Calculated properties

- Ba₂SrSbN (P4/mmm): r2SCAN+rVV10 elastic shear modulus 32.9 GPa, Young's modulus 79.5 GPa, Poisson ratio (ν) 0.21, theoretical density 5.30 g/cm^3, K 45.2 GPa, universal elastic anisotropy index 0.18
- La₆BiP₂Te₃ (C2/m): r2SCAN+rVV10 width of the energy range where the principal components of Re ε differ in sign 0.00 eV, average interband ε₂ between 800 and 2500 nm 11
- Na₃BiSc₂Se₆ (C2/m): r2SCAN with spin–orbit coupling valence-band spin splitting 0.00 meV, spin-splitting parameter α of the valence band 0.00 eV Å, CB spin splitting 0.00 meV, conduction-band spin-splitting constant α 0.00 eV Å
- Rb₃SrPu₂O₉ (Cm): r2SCAN meta-GGA E_hull 29 meV/atom, cohesive energy (E_coh) 4.92 eV per atom, theoretical density 6.42 g/cm^3, ΔH_f (incl. SOC) -2.590 eV per atom